Relaxed structures from a DFT study of Ta substituting for Si at the Σ5 (310)[001] symmetric tilt grain boundary in fluorite NiSi2

They can include metastable forms and reference structures, such as a clean host or a free molecule. Learned potentials proposed many of the starting structures, and made any amorphous part.

A slab (56 Ni, 111 Si and 1 Ta atoms), relaxed in r2SCAN with the first 26 atoms held:
168
Lattice="5.3861 8.5162 0 -5.3861 8.5162 0 0 0 37.64" pbc="T T F"
Ni -0.23 6.217 18.13
Ni -0.23 14.733 18.13
Si -4.056 10.479 18.212
Si 1.33 10.479 18.212
Si -1.439 10.577 18.234
Si 3.947 10.577 18.234
Si -1.525 4.531 19.101
Si -1.525 13.046 19.101
Si 1.354 4.805 19.171
Ni -2.628 8.946 19.198
Ni 2.758 8.946 19.198
Si 1.354 13.321 19.171
Ni -4.043 7.02 19.839
Si -1.496 6.996 19.829
Ni 1.343 7.019 19.839
Si 3.89 6.996 19.829
Si 0.082 2.97 19.974
Si 0.082 11.487 19.974
Ni -2.606 5.163 21.07
Ni 2.78 5.162 21.07
Si -3.947 8.991 21.174
Si 1.439 8.991 21.174
Si -1.452 9.127 21.224
Si 3.934 9.127 21.224
Ni 0.034 2.175 22.011
Ni 0.034 10.691 22.011
Si 2.579 12.751 6.507
Si 1.59 2.691 7.047
Si 1.126 11.121 7.327
Si -1.432 11.357 7.286
Si -0.911 3.398 7.733
Si 1.009 4.851 7.864
Si -1.119 13.654 7.873
Ni 0.131 1.329 8.087
Ni -0.249 9.63 8.141
Si 1.318 13.983 8.122
Si -4.068 7.945 8.787
Si 1.096 8.057 8.78
Si -1.589 7.885 8.891
Ni 2.5 12.126 8.989
Ni -2.788 12.064 9.121
Ta 2.548 6.211 9.427
Si 3.911 10.325 9.671
Ni -0.179 6.219 9.812
Si -1.494 10.374 9.846
Si 1.202 10.429 9.777
Ni -0.064 14.65 9.837
Si -4.133 10.414 9.868
Si 1.085 4.421 10.634
Si -1.505 4.484 10.565
Ni -2.844 8.719 10.745
Ni 2.499 8.768 10.679
Si -1.375 12.925 10.677
Si 1.243 12.987 10.652
Si -1.494 7.022 11.45
Si 3.981 7.149 11.408
Ni -0.177 2.753 11.496
Si -4.181 7.036 11.471
Si 1.125 7.109 11.503
Ni -0.098 11.257 11.53
Ni 2.55 5.401 12.27
Si 3.871 9.604 12.301
Ni -2.826 5.348 12.364
Si -4.192 9.612 12.361
Si -1.492 9.608 12.359
Si 1.226 9.585 12.375
Si -1.485 3.65 13.149
Si 1.21 3.676 13.128
Si -1.495 12.194 13.142
Ni -0.18 7.915 13.203
Si 1.231 12.162 13.177
Ni -0.153 16.439 13.179
Si -1.511 6.23 14.035
Si 1.214 6.24 14.002
Si 3.872 6.244 13.99
Ni -2.829 10.516 14.031
Ni 2.58 10.478 14.045
Si 1.207 14.761 14.021
Ni -0.124 4.527 14.803
Ni -0.148 13.049 14.801
Si -4.186 8.807 14.868
Si -1.488 8.811 14.894
Si 1.2 8.791 14.876
Si 3.92 8.79 14.888
Si -1.453 2.847 15.698
Si 1.213 2.859 15.708
Ni -2.869 7.137 15.727
Ni 2.526 7.12 15.715
Si -1.467 11.37 15.706
Si 1.209 11.374 15.698
Si -1.499 5.407 16.482
Si 1.183 5.4 16.526
Ni -0.1 9.669 16.547
Si -1.502 13.92 16.487
Si 1.174 13.921 16.519
Ni -0.094 1.146 16.553
Ni -2.831 12.252 17.341
Ni 2.555 12.256 17.326
Si -1.479 7.993 17.395
Si 3.91 7.99 17.389
Si -4.137 7.937 17.607
Si 1.249 7.937 17.597
Si -4.003 6.657 22.083
Si 1.384 6.658 22.083
Si -1.303 6.675 22.176
Si 4.082 6.676 22.177
Si -1.335 3.993 22.71
Si 1.428 3.998 22.71
Si -1.335 12.509 22.71
Si 1.429 12.514 22.71
Ni -2.645 8.309 23.073
Ni 2.74 8.308 23.074
Ni 0.05 5.705 23.704
Si -4.002 10.023 23.745
Si 1.383 10.023 23.745
Ni 0.05 14.22 23.704
Si -1.296 10.027 23.768
Si 4.09 10.026 23.768
Si -4.013 7.401 24.64
Si 1.372 7.402 24.64
Ni -2.651 11.722 24.56
Ni 2.735 11.722 24.56
Si -1.278 7.415 24.668
Si 4.108 7.415 24.668
Ni 0.055 0.625 25.441
Si -1.29 4.854 25.393
Si 1.383 4.852 25.398
Ni 0.054 9.142 25.442
Si -1.29 13.37 25.393
Si 1.382 13.368 25.398
Si -1.313 2.316 26.279
Si 1.408 2.317 26.28
Ni -2.649 6.518 26.29
Ni 2.737 6.519 26.29
Si -1.313 10.832 26.28
Si 1.408 10.833 26.279
Ni 0.044 3.991 27.087
Si -3.962 8.267 27.103
Si -1.329 8.267 27.103
Si 1.423 8.267 27.102
Si 4.058 8.267 27.103
Ni 0.044 12.507 27.087
Ni -2.643 9.943 27.924
Ni 2.744 9.943 27.923
Si -1.293 5.671 27.983
Si 1.383 5.671 27.982
Si -1.293 14.187 27.982
Si 1.383 14.187 27.982
Ni 0.045 7.412 28.637
Ni 0.045 15.928 28.637
Si -1.333 3.157 28.884
Si 1.426 3.155 28.878
Si -1.333 11.673 28.884
Si 1.426 11.671 28.878
Ni -2.649 4.892 29.619
Ni 2.737 4.891 29.619
Si -3.996 9.034 29.714
Si -1.296 9.036 29.72
Si 1.39 9.035 29.713
Si 4.09 9.036 29.72
Ni 0.049 2.183 30.315
Ni 0.049 10.699 30.315
Si -1.156 6.489 30.467
Si 1.248 6.487 30.468
Si -1.157 15.006 30.468
Si 1.246 15.003 30.468
Ni -2.648 7.997 31.139
Ni 2.738 8 31.139

A slab (56 Ni, 111 Si and 1 Ta atoms), relaxed in r2SCAN with the first 26 atoms held:
168
Lattice="5.3861 8.5162 0 -5.3861 8.5162 0 0 0 37.64" pbc="T T F"
Ni -0.23 6.217 18.13
Ni -0.23 14.733 18.13
Si -4.056 10.479 18.212
Si 1.33 10.479 18.212
Si -1.439 10.577 18.234
Si 3.947 10.577 18.234
Si -1.525 4.531 19.101
Si -1.525 13.046 19.101
Si 1.354 4.805 19.171
Ni -2.628 8.946 19.198
Ni 2.758 8.946 19.198
Si 1.354 13.321 19.171
Ni -4.043 7.02 19.839
Si -1.496 6.996 19.829
Ni 1.343 7.019 19.839
Si 3.89 6.996 19.829
Si 0.082 2.97 19.974
Si 0.082 11.487 19.974
Ni -2.606 5.163 21.07
Ni 2.78 5.162 21.07
Si -3.947 8.991 21.174
Si 1.439 8.991 21.174
Si -1.452 9.127 21.224
Si 3.934 9.127 21.224
Ni 0.034 2.175 22.011
Ni 0.034 10.691 22.011
Si 2.015 4.061 6.642
Si 3.456 10.938 7.264
Si -1.655 10.971 7.357
Si 1.147 11.306 7.407
Si -3.843 10.377 7.797
Si -1.825 5.451 7.967
Si 1.194 13.649 8.048
Ni -0.42 0.884 8.097
Ni -0.134 9.567 8.209
Si 1.765 5.632 8.319
Ta -0.087 3.66 8.502
Si -1.606 7.858 8.838
Si 3.702 7.727 8.873
Si 1.233 7.917 8.881
Si -4.142 8.018 8.982
Ni -2.748 12.111 9.064
Ni 2.576 12.076 9.193
Ni -0.047 14.722 9.713
Ni -0.091 6.148 9.765
Si 3.904 10.314 9.833
Si -1.474 10.435 9.859
Si 1.196 10.418 9.855
Si -1.399 13.028 10.584
Si 1.282 4.421 10.662
Si -1.49 4.538 10.701
Ni -2.76 8.733 10.732
Ni 2.512 8.693 10.718
Si 1.195 13.028 10.662
Si -1.438 7.048 11.42
Si 3.95 7.023 11.392
Si -4.197 7.11 11.434
Ni -0.171 2.808 11.504
Si 1.167 7.018 11.472
Ni -0.093 11.311 11.566
Ni 2.582 5.378 12.327
Si -4.172 9.635 12.277
Si 3.901 9.619 12.32
Ni -2.847 5.429 12.353
Si -1.483 9.641 12.354
Si 1.221 9.598 12.377
Si 1.227 3.647 13.131
Si -1.493 3.676 13.141
Ni -0.155 7.908 13.182
Si -1.486 12.182 13.151
Si 1.248 12.201 13.18
Ni -0.169 16.434 13.156
Si 1.226 6.239 14.011
Si -1.508 6.252 14.037
Si 3.884 6.25 14.025
Ni -2.819 10.5 14.045
Ni 2.582 10.496 14.047
Si 1.194 14.783 14.027
Ni -0.129 4.531 14.795
Si -4.191 8.807 14.829
Ni -0.137 13.054 14.816
Si -1.478 8.797 14.882
Si 1.204 8.799 14.869
Si 3.92 8.796 14.878
Si -1.449 2.847 15.704
Si 1.213 2.857 15.704
Ni -2.875 7.14 15.731
Ni 2.522 7.133 15.728
Si -1.461 11.369 15.701
Si 1.213 11.375 15.701
Ni -0.091 1.143 16.546
Si -1.501 5.41 16.482
Si 1.181 5.401 16.52
Ni -0.098 9.666 16.548
Si -1.503 13.924 16.489
Si 1.181 13.924 16.528
Ni -2.831 12.256 17.338
Ni 2.558 12.255 17.331
Si -1.478 7.994 17.391
Si 3.912 7.993 17.389
Si -4.137 7.94 17.605
Si 1.251 7.939 17.601
Si -4.003 6.657 22.083
Si 1.384 6.657 22.082
Si -1.303 6.676 22.176
Si 4.084 6.675 22.176
Si -1.335 3.993 22.71
Si 1.429 3.997 22.71
Si -1.335 12.509 22.711
Si 1.429 12.514 22.71
Ni -2.646 8.308 23.074
Ni 2.74 8.307 23.073
Ni 0.05 5.704 23.704
Si -4.002 10.022 23.745
Si 1.384 10.022 23.745
Ni 0.05 14.22 23.704
Si -1.296 10.025 23.768
Si 4.09 10.026 23.768
Si -4.013 7.401 24.641
Si 1.373 7.401 24.64
Ni -2.651 11.721 24.56
Ni 2.735 11.721 24.561
Si -1.278 7.414 24.668
Si 4.108 7.414 24.668
Ni 0.054 0.625 25.442
Si -1.289 4.853 25.392
Si 1.383 4.851 25.398
Ni 0.055 9.141 25.442
Si -1.29 13.369 25.393
Si 1.383 13.368 25.398
Si -1.313 2.315 26.28
Si 1.408 2.316 26.279
Ni -2.648 6.518 26.29
Ni 2.737 6.518 26.29
Si -1.313 10.831 26.279
Si 1.408 10.832 26.28
Ni 0.045 3.99 27.086
Si -3.962 8.267 27.102
Si -1.328 8.267 27.103
Si 1.424 8.267 27.103
Si 4.058 8.267 27.103
Ni 0.045 12.507 27.087
Ni -2.642 9.942 27.924
Ni 2.744 9.942 27.924
Si -1.292 5.671 27.983
Si 1.383 5.67 27.982
Si -1.292 14.187 27.983
Si 1.383 14.186 27.982
Ni 0.045 7.411 28.638
Ni 0.045 15.928 28.637
Si -1.333 3.157 28.884
Si 1.427 3.154 28.878
Si -1.333 11.673 28.884
Si 1.427 11.67 28.878
Ni -2.648 4.891 29.619
Ni 2.737 4.891 29.619
Si -3.996 9.034 29.714
Si -1.295 9.036 29.72
Si 1.39 9.034 29.714
Si 4.091 9.036 29.72
Ni 0.049 2.183 30.316
Ni 0.049 10.699 30.316
Si -1.156 6.489 30.468
Si 1.247 6.487 30.468
Si -1.156 15.005 30.467
Si 1.248 15.003 30.468
Ni -2.648 7.998 31.139
Ni 2.738 7.997 31.139

A slab (56 Ni and 112 Si atoms), relaxed in r2SCAN with the first 26 atoms held:
168
Lattice="5.3861 8.5162 0 -5.3861 8.5162 0 0 0 37.64" pbc="T T F"
Ni -0.23 6.217 18.13
Ni -0.23 14.733 18.13
Si -4.056 10.479 18.212
Si 1.33 10.479 18.212
Si -1.439 10.577 18.234
Si 3.947 10.577 18.234
Si -1.525 4.531 19.101
Si -1.525 13.046 19.101
Si 1.354 4.805 19.171
Ni -2.628 8.946 19.198
Ni 2.758 8.946 19.198
Si 1.354 13.321 19.171
Ni -4.043 7.02 19.839
Si -1.496 6.996 19.829
Ni 1.343 7.019 19.839
Si 3.89 6.996 19.829
Si 0.082 2.97 19.974
Si 0.082 11.487 19.974
Ni -2.606 5.163 21.07
Ni 2.78 5.162 21.07
Si -3.947 8.991 21.174
Si 1.439 8.991 21.174
Si -1.452 9.127 21.224
Si 3.934 9.127 21.224
Ni 0.034 2.175 22.011
Ni 0.034 10.691 22.011
Si 2.821 4.565 6.51
Si -1.952 10.866 7.217
Si 3.613 11.145 7.306
Si 1.209 11.26 7.392
Si 1.176 2.437 7.83
Si -1.689 5.004 7.909
Si 0.923 4.808 7.96
Si 1.246 13.609 8.039
Ni -0.383 0.956 8.115
Ni -0.252 9.628 8.104
Si -1.322 14.018 8.186
Si 3.621 7.834 8.756
Si 1.174 7.912 8.822
Si -1.698 7.973 8.849
Si -4.12 8.118 8.994
Ni -2.631 12.29 9.005
Ni 2.516 11.988 9.25
Ni -0.24 6.139 9.5
Si 1.115 10.332 9.812
Si 3.951 10.36 9.85
Si -1.538 10.465 9.82
Ni 0.044 14.754 9.799
Si 1.194 4.433 10.545
Si -1.463 4.49 10.637
Ni 2.494 8.668 10.699
Si 1.223 13.015 10.712
Si -1.375 13.057 10.663
Ni -2.747 8.782 10.791
Si 1.106 6.956 11.32
Si -1.444 7.031 11.353
Si 3.949 7.058 11.422
Si -4.149 7.16 11.481
Ni -0.171 2.823 11.565
Ni -0.113 11.303 11.556
Ni 2.545 5.38 12.291
Si 3.885 9.616 12.305
Si -4.168 9.662 12.308
Ni -2.816 5.433 12.356
Si -1.474 9.649 12.388
Si 1.218 9.595 12.36
Si 1.23 3.655 13.145
Ni -0.141 7.878 13.133
Si -1.498 3.687 13.169
Si -1.512 12.179 13.154
Si 1.251 12.201 13.169
Ni -0.171 16.451 13.176
Si -1.495 6.25 14.038
Si 1.224 6.236 14.001
Si 3.865 6.256 13.998
Ni 2.569 10.496 14.048
Si 1.203 14.789 14.02
Ni -2.816 10.503 14.081
Ni -0.124 4.535 14.823
Si -4.192 8.81 14.844
Si 1.203 8.784 14.843
Ni -0.147 13.062 14.795
Si -1.467 8.784 14.863
Si 3.91 8.803 14.886
Si -1.453 2.847 15.697
Si 1.211 2.86 15.715
Ni -2.87 7.142 15.733
Ni 2.524 7.13 15.728
Si -1.455 11.375 15.715
Si 1.201 11.377 15.698
Si -1.504 5.415 16.488
Si 1.187 5.407 16.525
Ni -0.095 9.654 16.536
Si -1.503 13.924 16.484
Si 1.177 13.926 16.517
Ni -0.096 1.147 16.553
Ni -2.829 12.259 17.347
Ni 2.553 12.256 17.325
Si -1.478 7.993 17.391
Si 3.91 7.993 17.388
Si -4.138 7.941 17.602
Si 1.252 7.938 17.6
Si -4.003 6.657 22.082
Si 1.383 6.657 22.083
Si -1.302 6.675 22.176
Si 4.084 6.674 22.176
Si -1.335 3.992 22.711
Si 1.429 3.997 22.711
Si -1.336 12.508 22.71
Si 1.429 12.514 22.711
Ni -2.646 8.307 23.074
Ni 2.741 8.307 23.073
Ni 0.05 5.703 23.705
Si -4.003 10.021 23.746
Si 1.384 10.021 23.745
Ni 0.05 14.219 23.704
Si -1.296 10.025 23.768
Si 4.09 10.025 23.769
Si -4.014 7.4 24.641
Si 1.373 7.4 24.64
Ni -2.651 11.72 24.561
Ni 2.735 11.72 24.561
Si -1.278 7.413 24.668
Si 4.108 7.413 24.668
Ni 0.054 0.623 25.442
Si 1.382 4.85 25.398
Si -1.29 4.852 25.393
Ni 0.055 9.139 25.442
Si -1.29 13.368 25.392
Si 1.382 13.366 25.398
Si -1.314 2.314 26.28
Si 1.408 2.314 26.28
Ni -2.649 6.516 26.29
Ni 2.737 6.516 26.289
Si -1.313 10.83 26.279
Si 1.408 10.831 26.28
Ni 0.044 3.989 27.087
Si -3.963 8.265 27.103
Si -1.329 8.265 27.103
Si 1.423 8.265 27.103
Si 4.057 8.265 27.104
Ni 0.044 12.505 27.087
Ni -2.643 9.941 27.924
Ni 2.743 9.941 27.924
Si -1.293 5.669 27.983
Si 1.383 5.669 27.982
Si -1.293 14.185 27.983
Si 1.383 14.185 27.983
Ni 0.044 7.41 28.638
Ni 0.044 15.926 28.638
Si -1.333 3.155 28.884
Si 1.426 3.152 28.878
Si -1.333 11.671 28.884
Si 1.426 11.668 28.878
Ni -2.649 4.889 29.619
Ni 2.737 4.89 29.619
Si -3.996 9.032 29.714
Si -1.296 9.034 29.72
Si 1.389 9.032 29.714
Si 4.09 9.034 29.721
Ni 0.049 2.181 30.316
Ni 0.049 10.697 30.316
Si -1.157 6.487 30.468
Si 1.247 6.485 30.468
Si -1.157 15.003 30.468
Si 1.247 15.001 30.469
Ni -2.648 7.996 31.139
Ni 2.738 7.996 31.14

A slab (56 Ni, 111 Si and 1 Ta atoms), relaxed in r2SCAN with the first 26 atoms held:
168
Lattice="5.3861 8.5162 0 -5.3861 8.5162 0 0 0 37.64" pbc="T T F"
Ni -0.23 6.217 18.13
Ni -0.23 14.733 18.13
Si -4.056 10.479 18.212
Si 1.33 10.479 18.212
Si -1.439 10.577 18.234
Si 3.947 10.577 18.234
Si -1.525 4.531 19.101
Si -1.525 13.046 19.101
Si 1.354 4.805 19.171
Ni -2.628 8.946 19.198
Ni 2.758 8.946 19.198
Si 1.354 13.321 19.171
Ni -4.043 7.02 19.839
Si -1.496 6.996 19.829
Ni 1.343 7.019 19.839
Si 3.89 6.996 19.829
Si 0.082 2.97 19.974
Si 0.082 11.487 19.974
Ni -2.606 5.163 21.07
Ni 2.78 5.162 21.07
Si -3.947 8.991 21.174
Si 1.439 8.991 21.174
Si -1.452 9.127 21.224
Si 3.934 9.127 21.224
Ni 0.034 2.175 22.011
Ni 0.034 10.691 22.011
Si 2.443 12.683 6.443
Si -1.812 11.144 7.216
Si -1.364 2.647 7.384
Si 1.151 2.791 7.422
Si 0.558 11.659 7.431
Ta -1.398 13.657 7.888
Si 1.308 5.202 8.068
Ni -0.277 9.625 8.139
Si 1.21 13.984 8.09
Ni -0.142 0.994 8.275
Si 3.797 7.759 8.743
Si 1.224 7.955 8.819
Si -4.033 7.87 8.886
Si -1.549 7.886 8.924
Ni 2.539 12.183 8.935
Ni -2.801 12.069 9.187
Ni -0.087 6.214 9.72
Si 1.181 10.45 9.703
Si 3.845 10.478 9.787
Si -4.168 10.386 9.863
Si -1.49 10.362 9.865
Ni -0.107 14.707 9.878
Si -1.461 4.533 10.523
Si 1.156 4.504 10.637
Ni 2.546 8.773 10.645
Si -1.418 13.018 10.646
Si 1.249 13.001 10.627
Ni -2.824 8.722 10.779
Si -1.433 7.019 11.422
Si 1.198 7.07 11.405
Si 3.899 7.088 11.443
Ni -0.165 2.79 11.506
Si -4.188 7.051 11.506
Ni -0.09 11.283 11.512
Ni -2.801 5.361 12.337
Ni 2.553 5.392 12.324
Si 1.233 9.6 12.339
Si 3.883 9.616 12.317
Si -4.192 9.616 12.369
Si -1.462 9.616 12.364
Si 1.218 3.674 13.143
Si -1.478 12.186 13.13
Si -1.486 3.663 13.151
Ni -0.127 7.906 13.168
Si 1.245 12.175 13.158
Ni -0.172 16.448 13.198
Si -1.489 6.239 14.017
Si 1.221 6.242 14.019
Si 3.874 6.252 14.024
Ni -2.815 10.509 14.036
Ni 2.575 10.482 14.041
Si 1.217 14.764 14.003
Ni -0.127 4.528 14.813
Ni -0.135 13.055 14.794
Si -4.186 8.809 14.871
Si -1.465 8.798 14.87
Si 1.207 8.791 14.864
Si 3.91 8.796 14.9
Si -1.455 2.848 15.696
Si 1.217 2.858 15.703
Ni -2.862 7.138 15.714
Ni 2.522 7.13 15.738
Si -1.457 11.373 15.701
Si 1.21 11.376 15.692
Si -1.501 5.409 16.481
Si 1.184 5.402 16.527
Ni -0.098 9.667 16.541
Si -1.497 13.92 16.483
Si 1.182 13.925 16.517
Ni -0.093 1.153 16.557
Ni -2.828 12.254 17.337
Ni 2.554 12.255 17.326
Si -1.475 7.994 17.389
Si 3.913 7.994 17.394
Si -4.134 7.937 17.599
Si 1.248 7.94 17.601
Si -4.003 6.657 22.082
Si 1.383 6.657 22.082
Si -1.302 6.674 22.176
Si 4.084 6.674 22.176
Si -1.335 3.991 22.71
Si 1.429 3.997 22.71
Si -1.336 12.507 22.709
Si 1.429 12.512 22.71
Ni -2.646 8.307 23.073
Ni 2.741 8.306 23.073
Ni 0.049 5.702 23.704
Si -4.003 10.021 23.745
Si 1.383 10.02 23.745
Ni 0.05 14.218 23.704
Si -1.296 10.024 23.768
Si 4.09 10.024 23.768
Si -4.014 7.399 24.64
Si 1.373 7.399 24.64
Ni -2.651 11.719 24.56
Ni 2.735 11.719 24.56
Si -1.279 7.413 24.668
Si 4.108 7.412 24.668
Ni 0.054 0.622 25.442
Si 1.382 4.849 25.397
Si -1.29 4.851 25.392
Ni 0.054 9.138 25.442
Si -1.29 13.367 25.392
Si 1.382 13.365 25.397
Si -1.313 2.313 26.279
Si 1.408 2.313 26.279
Ni -2.649 6.515 26.289
Ni 2.737 6.515 26.289
Si -1.313 10.829 26.279
Si 1.408 10.83 26.279
Ni 0.044 3.988 27.086
Si -3.962 8.264 27.103
Si -1.329 8.264 27.103
Si 1.424 8.264 27.102
Si 4.057 8.264 27.103
Ni 0.044 12.504 27.086
Ni -2.643 9.94 27.923
Ni 2.743 9.94 27.923
Si -1.293 5.668 27.982
Si 1.383 5.668 27.981
Si -1.293 14.184 27.982
Si 1.383 14.184 27.982
Ni 0.045 7.408 28.637
Ni 0.044 15.925 28.637
Si -1.333 3.154 28.884
Si 1.426 3.151 28.877
Si -1.333 11.67 28.884
Si 1.426 11.668 28.878
Ni -2.649 4.889 29.619
Ni 2.737 4.888 29.618
Si -3.997 9.031 29.714
Si -1.296 9.033 29.72
Si 1.389 9.031 29.713
Si 4.09 9.033 29.72
Ni 0.049 2.18 30.315
Ni 0.049 10.696 30.315
Si -1.156 6.486 30.467
Si 1.248 6.484 30.468
Si -1.157 15.002 30.467
Si 1.246 15 30.468
Ni -2.648 7.994 31.138
Ni 2.738 7.996 31.138

A slab (56 Ni, 111 Si and 1 Ta atoms), relaxed in r2SCAN with the first 26 atoms held:
168
Lattice="5.3861 8.5162 0 -5.3861 8.5162 0 0 0 37.64" pbc="T T F"
Ni -0.23 6.217 18.13
Ni -0.23 14.733 18.13
Si -4.056 10.479 18.212
Si 1.33 10.479 18.212
Si -1.439 10.577 18.234
Si 3.947 10.577 18.234
Si -1.525 4.531 19.101
Si -1.525 13.046 19.101
Si 1.354 4.805 19.171
Ni -2.628 8.946 19.198
Ni 2.758 8.946 19.198
Si 1.354 13.321 19.171
Ni -4.043 7.02 19.839
Si -1.496 6.996 19.829
Ni 1.343 7.019 19.839
Si 3.89 6.996 19.829
Si 0.082 2.97 19.974
Si 0.082 11.487 19.974
Ni -2.606 5.163 21.07
Ni 2.78 5.162 21.07
Si -3.947 8.991 21.174
Si 1.439 8.991 21.174
Si -1.452 9.127 21.224
Si 3.934 9.127 21.224
Ni 0.034 2.175 22.011
Ni 0.034 10.691 22.011
Si 2.644 4.265 6.54
Si 2.414 12.366 6.56
Si 1.281 2.53 7.254
Si 1.684 10.24 7.332
Si -0.906 3.535 7.638
Si -0.904 11.828 7.669
Si 0.925 5.166 8.042
Si 0.874 13.389 8.095
Ni -0.02 1.086 8.236
Ni -0.313 9.724 8.212
Ta 1.272 7.838 8.583
Si -4.001 7.894 8.84
Si -1.547 7.942 8.913
Si 3.853 7.932 8.877
Ni 2.588 11.986 9.014
Ni -2.896 12.19 8.997
Ni -0.006 14.783 9.743
Si 1.204 10.345 9.82
Si 3.943 10.367 9.818
Si -1.57 10.502 9.835
Ni -0.212 6.237 9.853
Si -4.138 10.467 9.854
Si -1.454 13.088 10.519
Si -1.501 4.493 10.594
Si 1.162 4.548 10.616
Si 1.235 12.987 10.58
Ni 2.565 8.731 10.744
Ni -2.851 8.808 10.78
Si 3.956 7.043 11.396
Si 1.2 7.062 11.404
Ni -0.124 2.797 11.537
Si -4.176 7.079 11.462
Si -1.527 7.077 11.462
Ni -0.128 11.317 11.5
Ni -2.855 5.368 12.348
Ni 2.576 5.377 12.315
Si 3.903 9.619 12.347
Si -4.197 9.627 12.396
Si -1.464 9.642 12.363
Si 1.214 9.614 12.356
Si -1.496 3.679 13.141
Si -1.485 12.19 13.132
Si 1.242 3.674 13.157
Ni -0.148 7.916 13.168
Si 1.21 12.18 13.161
Ni -0.159 16.43 13.187
Si -1.507 6.244 14.017
Si 1.223 6.249 13.993
Si 3.877 6.242 14.018
Ni 2.564 10.502 14.041
Si 1.199 14.757 14.02
Ni -2.807 10.497 14.057
Ni -0.129 4.54 14.802
Ni -0.149 13.045 14.818
Si -4.182 8.799 14.869
Si -1.465 8.792 14.883
Si 1.201 8.797 14.865
Si 3.907 8.798 14.884
Si -1.456 2.857 15.694
Si 1.21 2.863 15.702
Ni -2.863 7.13 15.725
Ni 2.519 7.134 15.727
Si -1.458 11.368 15.707
Si 1.206 11.377 15.703
Ni -0.098 1.153 16.546
Si -1.498 5.406 16.483
Si 1.182 5.408 16.519
Si -1.508 13.926 16.488
Si 1.18 13.919 16.521
Ni -0.096 9.664 16.551
Ni -2.835 12.256 17.338
Ni 2.557 12.254 17.332
Si -1.475 7.992 17.391
Si 3.911 7.994 17.39
Si -4.136 7.939 17.598
Si 1.249 7.938 17.601
Si -4.003 6.657 22.082
Si 1.383 6.657 22.083
Si -1.302 6.674 22.176
Si 4.083 6.674 22.176
Si -1.336 3.991 22.71
Si 1.429 3.996 22.71
Si -1.336 12.507 22.711
Si 1.429 12.512 22.71
Ni -2.645 8.306 23.073
Ni 2.741 8.306 23.074
Ni 0.05 5.702 23.704
Si -4.003 10.02 23.746
Si 1.383 10.02 23.745
Ni 0.05 14.218 23.704
Si -1.295 10.024 23.768
Si 4.091 10.024 23.768
Si -4.013 7.399 24.64
Si 1.373 7.399 24.64
Ni -2.651 11.718 24.561
Ni 2.735 11.718 24.56
Si -1.278 7.412 24.668
Si 4.108 7.412 24.668
Ni 0.055 0.621 25.442
Si 1.382 4.848 25.398
Si -1.29 4.851 25.392
Ni 0.054 9.138 25.442
Si -1.289 13.367 25.392
Si 1.382 13.364 25.397
Si -1.313 2.312 26.279
Si 1.408 2.313 26.28
Ni -2.649 6.515 26.289
Ni 2.737 6.514 26.289
Si -1.313 10.828 26.28
Si 1.408 10.829 26.279
Ni 0.044 3.987 27.086
Si -3.963 8.263 27.103
Si -1.329 8.264 27.103
Si 1.424 8.263 27.103
Si 4.057 8.263 27.103
Ni 0.044 12.503 27.086
Ni -2.643 9.939 27.924
Ni 2.744 9.939 27.924
Si -1.293 5.667 27.982
Si 1.383 5.667 27.982
Si -1.293 14.183 27.982
Si 1.383 14.183 27.982
Ni 0.045 7.408 28.637
Ni 0.044 15.924 28.637
Si -1.333 3.153 28.884
Si 1.426 3.151 28.878
Si -1.333 11.669 28.884
Si 1.426 11.667 28.878
Ni -2.649 4.888 29.618
Ni 2.737 4.888 29.618
Si -3.997 9.03 29.714
Si -1.296 9.032 29.72
Si 1.389 9.03 29.714
Si 4.09 9.032 29.72
Ni 0.049 2.179 30.316
Ni 0.049 10.695 30.315
Si -1.156 6.485 30.467
Si 1.247 6.483 30.468
Si -1.157 15.002 30.467
Si 1.246 14.999 30.468
Ni -2.648 7.993 31.139
Ni 2.737 7.995 31.139
